First-principles data

[PET-OMat-S (machine-learned potential)] ThFe2 (space group Fd-3m), on the lattice of ThOs2: bulk modulus K = 151 GPa